{"formula": "In3Zn3Mg5", "sg": "P1", "xc": "r2SCAN", "volume [Å³ per atom]": 21}
{"formula": "InSiO3", "sg": "P-31m", "xc": "r2SCAN", "elastic constant (C11) [GPa]": 294, "elastic constant (C12) [GPa]": 97.6, "elastic constant (C13) [GPa]": 62.9, "elastic constant (C33) [GPa]": 197, "elastic constant (C44) [GPa]": 26.6, "elastic constant (C15) [GPa]": -12.5}